formula & space group & case & theory & remark & ²⁹Si Fermi contact term [MHz] & b(²⁹Si) (A∥ = a + 2b) [MHz] \\
\hline
3C-SiC & F-43m & W on Si's site, 3C polytype, charge +1, spin 1/2, about D2d symmetry, nucleus: Si with 4 C at 1.88 to 1.89 Å, 4.36 Å from the atom with the most spin, mean of 4 alike & PBEsol on HSE06 geometries & not a gapped ground state in this method; the isotropic part lacks core polarization & -1.46 & -0.13 \\